Simulation summary

## Sr$_{2}$FeO$_{3}$ (001) surface (Immm, orthorhombic), 12.4 Å thick
HISS results
magnetic moment: 0.67 μB/atom

## TiMo$_{2}$S$_{3}$Se$_{3}$ (Cm, monoclinic), nanosheet, 1 monolayer
rVV10 results
formation energy: -0.77 eV/atom